Computed values

compound  symmetry  case  method  remark  electronic density of states near the Fermi level (within about 0.4 eV) [states/eV per atom]
ordered Ta₀.₅Nb₀.₅C  P-6m2  Sn-on-Nb substitution, on 1 of 8 sublattice sites  r2SCAN  doubtful  0.334